Calculated properties

HSE06 gives the wurtzite ZnSe(10-10) surface (P6₃mc) (10.5 Å thin film) an ionization potential (IP) of 6.32 eV. Measurements on ZnSe (F-43m) find an ionisation energy of 6.7 eV (approximate). PBE predicts that the Ga₃Al₂P₂As₃(11-20) surface (R3m) (8.0 Å thin film) has an ionization potential (IP) of 5.23 eV. PBEsol gives the hexagonal ZnTe(10-10) surface (P6₃mc) (7.4 Å thin film) an ionization potential (IP) of 5.21 eV. Experimentally, ZnTe (F-43m) has an ionisation energy of 5.79 eV. PBE gives the M'-LuTaO₄(010) surface (10.8 Å thin film) an ionization potential (IP) of 7.73 eV. PBEsol predicts that the SnGeSb₂Te₅(010) surface (Cm) (12.2 Å thin film) has an ionization potential (IP) of 4.50 eV. r2SCAN gives the (11-20) surface of InBP2 (R3m) (3.6 Å film) an ionization potential (IP) of 5.53 eV. SCAN gives the BaClBr(100) surface (P4/nmm) (4.9 Å thin film) an ionization potential (IP) of 7.74 eV. PBE+D3(BJ) predicts that a 2D slab of W₂MoS₆ (Cm) (thickness 1 layer) has an ionization potential (IP) of 5.77 eV. HSE06 gives the BaAl₂Te₄(100) surface (I422) (8.5 Å thin film) an ionization potential (IP) of 6.00 eV. vdW-DF-C09 predicts that a 2D slab of ordered MoSe₀.₅S₁.₅ (Cm) (2L) (remark: doubtful) has an ionization potential (IP) of 5.47 eV. PBE predicts that a neutral Pt vacancy in a sheet of PtSe2 (36-atom cell) has an ionization potential (IP) of 5.16 eV. PBEsol gives the chalcopyrite AgGaS₂(110) surface (I-42d) (4.0 Å thin film) an ionization potential (IP) of 6.29 eV. r2SCAN+D3(BJ) predicts that a 2D slab of β-InSe (P6₃/mmc) (thickness 1 layer) has an ionization potential (IP) of 6.30 eV. PBE+D3(BJ) predicts that a sheet of 2H-PbI2 (P-3m1) (2 layers) has an ionization potential (IP) of 6.26 eV. PBE predicts that the ordered Ga₀.₈Al₀.₂P(100) surface (Imm2) (3.9 Å thin film) has an ionization potential (IP) of 5.70 eV. r2SCAN predicts that the AgLiCl₂(10-10) surface (R-3m) (6.4 Å thin film) has an ionization potential (IP) of 6.20 eV. r2SCAN predicts that the (010) surface of CdHg2Zn2Te5 (Imm2) (8.9 Å film) has an ionization potential (IP) of 5.24 eV. PBE gives the Bi₂O₂Se(101) surface (I4/mmm) (7.3 Å thin film) an ionization potential (IP) of 4.64 eV. Measurements on Bi2O2Se (I4/mmm) find an ionisation energy of 5.1 eV (n-type, valence band level). LDA predicts that the Bi₂Sb₂Se₃Te₃(010) surface (C2/m) (4.2 Å thin film) has an ionization potential (IP) of 4.67 eV. r2SCAN gives the Al₂Se₃(010) surface (Cc) (10.0 Å thin film) an ionization potential (IP) of 6.20 eV. HSE06@PBE predicts that the (11-20) surface of SnGeSeTe (R3m) (4.2 Å film) has an ionization potential (IP) of 4.91 eV. rev-vdW-DF2 predicts that a 2D slab of α-SnO (P4/nmm) (3L) has an ionization potential (IP) of 4.54 eV. In the lab, SnO (P4/nmm) shows an ionisation energy of 4.65 eV (film, p-type, measured in air, photoelectron spectroscopy in air). LDA gives the ordered Ga₀.₅Al₀.₅P(11-20) surface (P3m1) (7.8 Å thin film) an ionization potential (IP) of 5.89 eV. PBEsol predicts that the GaAl₄As₄Sb(11-20) surface (R3m) (8.2 Å thin film) has an ionization potential (IP) of 5.12 eV. HSE06@PBE predicts that a 2D slab of CdCl₂ (R-3m) (4L) has an ionization potential (IP) of 8.91 eV. HSE06 gives a 2D slab of Mg₃Br₄Cl₂ an ionization potential (IP) of 8.41 eV. r2SCAN gives a 2D slab of WS₃ (P4/ncc) (thickness 1 layer) an ionization potential (IP) of 5.96 eV. HSE06@PBE gives a (100)-oriented slab of ordered Ga₀.₅Al₀.₅N (~10 Å thick ({11-20} of the parent hexagonal lattice)) an ionization potential (IP) of 6.77 eV. LDA predicts that the anatase HfO₂(110) surface (7.0 Å thin film) has an ionization potential (IP) of 6.22 eV. HSE06@PBE gives a sheet of WMoTe4 (Pmma) (1 layer) an ionization potential (IP) of 4.87 eV. LDA gives a 2D slab of MgIn₂Se₄ (R-3m) (2L) an ionization potential (IP) of 5.52 eV. revTPSS gives a (110)-oriented slab of YScN₂ (parent-cubic {100} orientation, thickness of about 10 Å, with replacement of the outermost yttrium by gallium) an ionization potential (IP) of 4.71 eV.